DFT results

Task: estimate the r2SCAN+D3(BJ)-ATM result for RbReCl6 (R-3).
Answer: net spin moment 0.25 μB/atom

Task: estimate the DFT (LDA) result for C38-type MnAlGe ((110) biaxial strain, ε∥ = +2%, ε⊥ = 0).
Answer: net spin moment 0.69 μB/atom
Experiment gives unstrained MnAlGe (Cu2Sb type, P4/nmm) a saturation moment per atom of 0.567 μB (spontaneous moment).

Q: What does WC give for KRhF6 (R-3) (under 15 GPa pressure)?
A: The net spin moment is 0.25 μB/atom.

Task: estimate the PBEsol+SOC result for Ba3VSe5 (I4/mcm).
Answer: net spin moment 0.11 μB/atom